Task: estimate the r2SCAN meta-GGA result for TaNbMn (space group Imma).
Answer: lowest optical phonon at the zone centre (negative if imaginary) 87.73 cm⁻¹

Task: estimate the WC result for BiGaInP (space group P3m1, trigonal) (cell parameters taken from InGaPSb).
Answer: lowest optical phonon at the zone centre (negative if imaginary) 26.19 cm⁻¹

Task: estimate the rev-vdW-DF2 result for HfSc2Te4 (space group Cmmm, orthorhombic).
Answer: lowest optical phonon at the zone centre (negative if imaginary) 41.87 cm⁻¹

Q: What does DFT (PBEsol) give for Li2O3Pt (space group C2/m, monoclinic) (10 GPa)?
A: The lowest optical phonon at the zone centre (negative if imaginary) is 159.4 cm⁻¹, the mean electronic relative permittivity is 5.507 and the long-wavelength refractive index (mean over directions) is 2.347.

Q: What does DFT (PBEsol) give for Al2Ru (space group I4/mmm, tetragonal) (ε = -2.25% along [110], all other strain components zero)?
A: The lowest optical phonon at the zone centre (negative if imaginary) is 260.5 cm⁻¹.

Q: What does r2SCAN meta-GGA give for Cu2GaScSe4 (space group I-42m, tetragonal)?
A: The lowest optical phonon at the zone centre (negative if imaginary) is 54.91 cm⁻¹.

Task: estimate the PET-OMat-S (machine-learned potential) result for Cd2Se2TeZn (space group I-4m2, tetragonal).
Answer: lowest optical phonon at the zone centre (negative if imaginary) 34.35 cm⁻¹

Task: estimate the DFT (PBEsol) result for BiTi2 (space group I4/mmm, tetragonal) (biaxial ε_∥ = +3%, (100) plane).
Answer: lowest optical phonon at the zone centre (negative if imaginary) 58.53 cm⁻¹

Task: estimate the PET-OMat-S (machine-learned potential) result for CrB-type SiY (uniaxially strained by -0.8% along [100]).
Answer: lowest optical phonon at the zone centre (negative if imaginary) 143.1 cm⁻¹

Task: estimate the r2SCAN meta-GGA result for BiNbTiV (space group I4/mmm, tetragonal).
Answer: lowest optical phonon at the zone centre (negative if imaginary) 74.15 cm⁻¹

Q: What does HSE12s give for CY2 electride (space group R-3m, rhombohedral) (biaxial ε_∥ = -1.6%, (0001) plane)?
A: The lowest optical phonon at the zone centre (negative if imaginary) is 134.9 cm⁻¹.

Q: What does DFT (PBEsol) give for Zr2TiHfN4 (space group I4/mmm)?
A: The lowest optical phonon at the zone centre (negative if imaginary) is 127.4 cm⁻¹.

Q: What does r2SCAN meta-GGA give for CaNP (space group P2_1/m, monoclinic) (cell parameters taken from CaAsN)?
A: The lowest optical phonon at the zone centre (negative if imaginary) is 125.8 cm⁻¹.

Task: estimate the r²SCAN+D3(BJ) result for HfS6SnZr (space group Cm, monoclinic) (biaxial ε_∥ = -1%, (001) plane).
Answer: lowest optical phonon at the zone centre (negative if imaginary) 50.42 cm⁻¹

Q: What does DFT (PBEsol) give for MoPt2 (space group I4/mmm, tetragonal)?
A: The lowest optical phonon at the zone centre (negative if imaginary) is 85.33 cm⁻¹.

Task: estimate the r2SCAN meta-GGA result for Cd2SSe (space group I41/amd) (+1.5% biaxial strain in the (001) plane).
Answer: lowest optical phonon at the zone centre (negative if imaginary) 39.15 cm⁻¹